Calculated properties

[DFT-PBEsol] Hf-doped layered hexagonal AlN with charge-compensating cation vacancies (Hf on 12.5%, vacancies on 4.17% of cation sites), layers held flat, stress-free, one quasi-random Al40Hf6N48 cell (remark: not checked against measurements): lattice parameter a = 3.356 angstrom, unit-cell parameter c = 4.234 angstrom
[PBEsol ΔSCF on r2SCAN+rVV10 geometries] bare Ge(100) slab with p(2×2) dimer buckling, Si atom (in C3H9Si; bonded to 3 C, and to Ge of the surface) of the adsorbed product of the step SiMe3(NMe2) → SiMe3* + NMe2*, coverage 0.78 per nm² (remark: its lab check passed, but had no case like this; the product may have lower forms): BE(Si 2p3/2) relative to E_vac of the surface prior to adsorption (single-line experimental calibration) = 104.72 eV
[rev-vdW-DF2] CO2 adsorbed on Rh(211) (remark: this method missed its lab check on binding energies): adsorption Gibbs free energy ΔG_ads(T, p) at T = 200 °C and p = 10 Pa, harmonic approximation = 0.49 eV, adsorption Gibbs free energy ΔG_ads(T, p) at T = 300 °C and p = 10 Pa, harmonic approximation = 0.74 eV, adsorption Gibbs free energy ΔG_ads(T, p) at T = 400 °C and p = 10 Pa, harmonic approximation = 0.98 eV
[r2SCAN+rVV10] gadolinium–scandium co-doped tetragonal HfO2 (P42/nmc), on 6.25% and 6.25% of cation sites respectively, with 3.12% of O sites vacant as compensation, stress-free, one quasi-random Hf28Gd2Sc2O62 cell (remark: not checked against measurements; the tetragonal cell is distorted, and is tetragonal only on average): pseudocubic lattice parameter, shortest axis = 5.095 angstrom, intermediate edge length of the pseudocubic cell = 5.098 angstrom, largest pseudocubic lattice parameter = 5.128 angstrom
[RPBE] Si adatom on Si-terminated A15 Mo3Si(210), ideal cut, lowest-energy termination (remark: not checked against measurements; this ideal face wouldn't be stable in equilibrium): E_f,eff (300 °C, stoichiometric bulk reference) = -1.24 eV
[DFT-HSE06] wurtzite ZnO [P63mc], interstitial Be, in the lowest form on its migration path (remark: not checked against measurements): lowest diagonal component of the elastic dipole tensor in its principal axes, for charge state +2 and a Fermi level at the valence band edge (positive if it swells the crystal) = 11.8 eV, intermediate principal value of the elastic dipole tensor (positive = expansive) for charge state +2, Fermi level at the VBM = 11.8 eV, maximum principal elastic dipole, charge +2, EF − E_VBM = 0 (positive for expansion) = 13.6 eV
[r2SCAN+rVV10] Ti(NMe2)4 adsorbed on bare RuAl(110), coverage 1.00 per nm², intact: adsorbate charge state from Bader charge analysis (net charge, electron gain negative) = -0.13 e, work function change upon adsorption = -1.44 eV
[r2SCAN+rVV10] clean Si(001)-(2×1) surface, εxx = εyy = −1.5%, reaction BH3(g) → BH2* + H* (dissociative adsorption) at the two atoms of one dimer (bare Si and bare Si), 2.29 nm² cell: ΔZPE‡ (transition state minus adsorbed state) = -0.05 eV, ZPE correction to the transition state energy, referenced to the separated reactants = 0.06 eV, ZPE shift of the initial-state adsorption energy (before reaction) = 0.11 eV, ZPE correction to the reaction energy, separated reactants → product = 0.07 eV
[r2SCAN+rVV10] O-covered TiN(111) (1 ML O in the sites the next N layer would occupy), 1/3 of the O carrying H, reaction O-H* + AlMe3 → O-AlMe2* + CH4 (AlMe3 = trimethylaluminium), 0.93 nm² cell (remark: not checked against measurements): reaction energy before product desorption, relative to the separated reactants = -2.31 eV, overall reaction energy, separated reactants to separated products = -2.04 eV, reaction energy from the separated reactants to the separated products, with the surface annealed = -2.47 eV, desorption energy of the gaseous by-product = 0.27 eV
[rev-vdW-DF2] CoSi2(110) slab with Co/Si termination and a SiH adsorbate layer, 1.21 nm² cell (remark: not checked against measurements): mean reaction energy per adsorbate for forming the adlayer from SiH4(g) and H2(g), at 0.8 nm⁻² = -0.84 eV, mean reaction energy per adsorbate for forming the adlayer from SiH4(g) and H2(g), at 2.5 nm⁻² = -0.79 eV, mean reaction energy per adsorbate for forming the adlayer from SiH4(g) and H2(g), at 4.9 nm⁻² = -0.80 eV, mean reaction energy per adsorbate for forming the adlayer from SiH4(g) and H2(g), at 7.4 nm⁻² = -0.82 eV, mean reaction energy per adsorbate for forming the adlayer from SiH4(g) and H2(g), at 9.9 nm⁻² = -0.79 eV, mean reaction energy per adsorbate for forming the adlayer from SiH4(g) and H2(g), at 10.7 nm⁻² = -0.71 eV
[transition-state theory on ωB97M-V//r2SCAN+rVV10] H-precovered Si0.5Ge0.5(001)-(2×1), reaction site excepted, reaction SiHCl3(g) → SiHCl2* + Cl* (dissociative adsorption) at the two atoms of one dimer (bare Si and bare Si), 2.46 nm² cell (remark: r2SCAN+rVV10 missed its lab check on barriers; one random arrangement of the alloy): log10(k/s⁻¹) from the adsorbed state at 800 °C = 10.6, log10(k/s⁻¹) from the adsorbed state at 1000 °C = 10.8
[DFT-PBEsol] rutile TiO2 with 2 Ga for Ti and 1 O vacancy in 8 formula units, lowest arrangement found, (101) film clamped to the lattice of SnO2, space group P1 (remark: not checked against measurements; for one orientation of the dopants): frequency of the lowest optical mode at Γ in the 23-atom cell without LO-TO splitting = 86 cm⁻¹, highest optic-mode wavenumber at the Brillouin-zone centre (cell of 23 atoms, LO–TO splitting omitted) = 812 cm⁻¹